First-principles data

Formula & Symmetry & System & Theory & Result \\
\hline
Ga$_2$Ca$_5$As & I4/mcm & - & DFT-r2SCAN & maximum ρλ over the transport axes 70.3 ×10⁻¹⁶ Ω m²; current spin polarisation P 34 % \\
C14H10CoN6O4 & Cc & - & r²SCAN+rVV10 & average Bader volume of Co 9.4 Å^3; average Bader volume of C 10.3 Å^3; average Bader volume of O 15.7 Å^3; average Bader volume of N 12.5 Å^3; average Bader volume of H 5.5 Å^3 \\
Pr$_4$C$_2$Cl$_5$ & Immm & - & DFT-r2SCAN & 44 component of the elastic stiffness tensor in Voigt notation 9.6 GPa; 55 component of the elastic stiffness tensor in Voigt notation 21.7 GPa; 66 component of the elastic stiffness tensor in Voigt notation 31.4 GPa \\
C12H10I3N2Sb & P-1 & - & r²SCAN+rVV10 & V$_{zz}$(Sb) 18.3 ×10²¹ V/m²; (V$_{xx}$ − V$_{yy}$)/V$_{zz}$ at the Sb site 0.36; magnitude of e²qQ/h at the Sb site 240 MHz; highest nuclear quadrupole resonance frequency of antimony 70.2 MHz \\
ThSe2Cl2 & C2/m & - & r²SCAN+rVV10 & elastic shear modulus 10.4 GPa; tensile modulus 26.9 GPa; Poisson's ratio ν 0.29; mass density 5.21 g/cm^3; bulk modulus of elasticity 18.4 GPa; universal elastic anisotropy (A$_U$) 0.91 \\
FeMn$_3$Sc$_2$ & Cmcm & - & DFT-r2SCAN & enthalpy of formation -0.07 eV/atom \\
Co2Si(P2O7)2 & C2/c & - & r²SCAN+U & maximum integrated spin magnetization within an atomic sphere 2.60 Bohr magnetons; avg. spin splitting (VBM − 1 eV to VBM) 0.007 eV; average spin splitting in the lowest 1 eV of unoccupied states 0.004 eV; E(best non-AM order) − E(best AM order) 0.0 meV per magnetic atom \\
ZnAuScY & F$\bar{4}$3m & Mössbauer hyperfine parameters of 197Au & DFT-r2SCAN & quadrupole splitting (QS) at the Au site 0.00 mm/s \\